When triclinic Cl6PtS2 [No. 2] is calculated with rVV10, the calculated smallest direct gap is 1.570 eV.
When tetragonal S4Sc2Sr [No. 97] (keeping the SrAl2S4 lattice) is calculated with AM05, the calculated smallest direct gap is 1.350 eV.